1. Lu-substituted AlN in the rocksalt structure (Lu cation-site fraction 33.3%), fully relaxed, single Al32Lu16N48 SQS: HSE06 on r2SCAN+rVV10 geometries (remark: not checked against measurements) ΔE_v relative to wurtzite (anion alignment) 1.08 eV, ΔE_c relative to wurtzite (anion-aligned) -0.56 eV
2. Yb-substituted AlN in the layered hexagonal phase, kept flat, with Yb at 33.3% cation-site occupancy, fully relaxed, single Al32Yb16N48 SQS: HSE06 on r2SCAN+rVV10 geometries (remark: not checked against measurements; 4f levels left out) ΔE_v relative to wurtzite (anion alignment) 1.20 eV, ΔE_c relative to wurtzite (anion-aligned) -0.35 eV
3. zinc blende GaN with Sr on 8.33% of the cation sites and Ti on 8.33% of the cation sites, stress-free, one quasi-random Ga40Sr4Ti4N48 cell: HSE06 on r2SCAN+rVV10 geometries (remark: not checked against measurements) ΔE_v relative to wurtzite (anion alignment) 0.15 eV, ΔE_c relative to wurtzite (anion-aligned) -0.10 eV
4. Mg/Ta co-doped rocksalt AlN with 4.17% Mg and 2.08% Ta on the cation sites, fully relaxed, single Al45Mg2TaN48 SQS: HSE06 on r2SCAN+rVV10 geometries (remark: not checked against measurements) ΔE_v relative to wurtzite (anion alignment) 0.72 eV, ΔE_c relative to wurtzite (anion-aligned) -0.27 eV